DFT results

We ran PBE0-1/3 on Pb5CdTe6 (P-3m1) (at 2 GPa) and found that its calculated band gap is 1.71 eV.